DFT results

[r2SCAN] N at the Rh(111)/N-terminated TiN(111) coincidence interface, most stable interstitial site, one solute atom per 1.00 nm², matched at 16:13 surface cells, rotated by 13.9°, TiN strained by -0.4% and -0.4% (remark: not checked against measurements; an idealized interface, with no sites tried inside the TiN): segregation energy relative to an interstitial site in bulk Rh (negative = favorable segregation) = -0.13 eV
[r2SCAN] O segregant at the coincidence interface between Rh(111) and β-Si3N4(0001), most compressed Rh site, solute density 1/1.56 nm⁻², coincidence cell 25:3, twist 30°, ε(Si3N4) = 2%, 2% (remark: not checked against measurements; an idealized interface, with no sites tried inside the Si3N4; the solute relaxes over 1 Å off that site): segregation energy relative to an interstitial site in bulk Rh (negative = favorable segregation) = -2.08 eV
[PBEsol] interfacial B in the Rh(111)/Ta-TaN(0001) coincidence interface (Ta-terminated TaN, WC structure type), one solute atom per 1.00 nm², with TaN strained 1.5% and 1.5% to fit a 16:13 surface-cell match at 13.9° rotation (remark: not checked against measurements; an idealized interface, with no sites tried inside the TaN): segregation energy at the most stable site, relative to an interstitial site in bulk Rh (negative = favorable segregation) = -0.29 eV
[r2SCAN] O-segregated Rh(111)/wz-AlN(000-1) coincidence interface, N-terminated, substitution at the most open Rh site, coverage one solute per 0.75 nm², 4 and 3 surface cells matched, relative rotation 30°, AlN strained -0.1% and -0.1% (remark: not checked against measurements; an idealized interface, with no sites tried inside the AlN): segregation energy relative to an interstitial site in bulk Rh (negative = favorable segregation) = -1.32 eV
[r2SCAN] coherent Rh(111)/Ru(0001) interface doped with O, most strongly binding interstitial site, one solute atom every 0.75 nm², supercell of 1:1 surface cells, 0° in-plane rotation, -0.6% and -0.6% strain on the Ru side (remark: not checked against measurements; an idealized interface, with no sites tried inside the Ru): segregation energy relative to an interstitial site in bulk Rh (negative = favorable segregation) = -0.22 eV
[r2SCAN] B at the coincidence interface of Rh(111) with O-terminated α-quartz SiO2(0001), substituting on the most compressed Rh site, one solute atom per 0.81 nm², matched at 13:4 surface cells, rotated by 13.9°, SiO2 strained by -1.5% and -1.5% (remark: not checked against measurements; an idealized interface, with no sites tried inside the SiO2; the solute relaxes over 1 Å off that site): segregation energy relative to an interstitial site in bulk Rh (negative = favorable segregation) = -1.35 eV
[r2SCAN] C-doped Rh Σ5 (310)[001] symmetric tilt grain boundary (fcc), Γ = 1/0.91 atoms/nm² (remark: this method missed its lab check): segregation energy at the most stable site, relative to an interstitial site in bulk Rh (negative = favorable segregation) = -0.87 eV
[r2SCAN] C at the Rh(111)/bcc Ta(110) coincidence interface, Γ = 1/0.75 atoms/nm², 6:5 interface supercell, twisted by 19.5°, Ta lattice strained -0.4% and -2.4% (remark: not checked against measurements; an idealized interface, with no sites tried inside the Ta): segregation energy at the most stable site, relative to an interstitial site in bulk Rh (negative = favorable segregation) = -0.96 eV